gas-phase reaction BCl2CH3 + HCl → BCl3 + CH4
functional: PBE0-D3(BJ)//ωB97X-D3(BJ)
remark: the same calculation in ωB97M-V missed its lab check on activation energies
Δ‡H at 298 K (singlet PES, referenced to separated reactants): 109.4 kJ/mol

amorphous InGaO_x (In/Ga = 3/1), O atom (bonded to 2 In and 2 Ga; 2.99 Å from the defect) at an O vacancy holding two H (charge 0; as two H on metals; the missing O was bonded to 2 In and 2 Ga; nearest metals Ga at 1.8 Å, In at 2.3 Å, Ga at 2.5 Å, In at 2.6 Å and Ga at 3.5 Å)
functional: r²SCAN
remark: such values missed their lab check; a learned potential made the glass
NQCC C_Q for ¹⁷O: 3.16 MHz
EFG asymmetry parameter η: 0.67

MnCl2 surface with (10-14) orientation, reaction Mn(N2H4)* + 2 Cl* → Mn vacancy + MnCl2(N2H4)(g) at a top Mn atom (originally bonded to 5 Cl), surface unit cell of 1.58 nm²
functional: RPBE//r2SCAN+rVV10
remark: not checked against measurements
energy change on desorption of the etch product: 0.84 eV

Si-C bond of SiF3-C2H5 cleaved by water in aqueous solution (a cluster model of an as-made or plasma-treated low-k film), neat H₂O, associative path, 3 added explicit H₂O
functional: LC-ωPBE-D3(BJ)/SMD//B3LYP-D4
remark: this method missed its lab check; in ωB97M-V/SMD it lies below a neighboring minimum, so is no barrier from that side
G_rel of the 1st TS (forming Si–O bond, 25 °C, zero at separated reactants): 36.8 kJ/mol

amorphous InGaZnO_x (In/Ga/Zn molar ratio 5/1/6), Zn atom (bonded to 4 O; 3.69 Å from the defect) at an O vacancy with one H 2.6 Å away (charge -1; as H on metal; the missing O was bonded to 2 In and 2 Zn; the metals nearest to the vacant site are In at 1.6 Å, In at 1.9 Å, Zn at 2.6 Å, Zn at 2.7 Å and Zn at 2.9 Å)
functional: r²SCAN
remark: such values missed their lab check; a learned potential made the glass; it may ionize in a larger cell; metals trap two of the electrons, and in HSE06 such forms are almost never as stable as charge +1; the sign means little, as η is near 1
electric quadrupole interaction constant C_Q(⁶⁷Zn): 15.7 MHz
EFG asymmetry parameter η: 0.94

amorphous GaZnO_x (Ga/Zn = 2/1), Ga atom (neighbours O at 1.86, 1.86 and 1.92 Å; nearest metal Zn at 2.69 Å; 3.05 Å from the defect) with the most spin in its sphere at an O vacancy holding one H (charge 0; as H on metal; the missing O was bonded to 3 Ga; nearest metals Ga at 2.2 Å, Ga at 2.3 Å, Ga at 2.4 Å, Ga at 2.7 Å and Zn at 3.0 Å)
functional: LAK on r2SCAN geometries
remark: a learned potential made the glass; this form is never the stable one in HSE06
integrated s spin density within the atom's PAW sphere: 0.155 electrons
p-orbital spin population in the atom's PAW sphere: 0.116 electrons
d-orbital spin population in the atom's PAW sphere: 0.000 electrons

the aqueous conversion of [CdBr(H2O)5]⁺ (octahedral, singlet) to [CdBr(H2O)6]⁺ (pentagonal bipyramidal, singlet), balanced by liquid water
functional: ωB97M-V/SMD//B3LYP-D4 with 12 explicit outer waters and a learned potential's vibrations
remark: not checked against measurements; unsure by about 10 kJ/mol
Gibbs energy change under standard-state conditions at 25 °C: 26.0 kJ/mol

reaction of the HF2⁻ anion with Si(OH)2F–OSi(OH)3 (model compound for SiO2) that cleaves the Si–O linkage in water, with 2 extra explicit water molecules and 1 M etchant, via an associative route
functional: LC-ωPBE-D3(BJ)/SMD//B3LYP-D4
remark: this method missed its lab check
ΔG‡(25 °C, largest rise from reactants or any earlier minimum): 42.6 kJ/mol
log₁₀(k_TST/s⁻¹) per bond (25 °C, [etchant] = 1 M): 5.3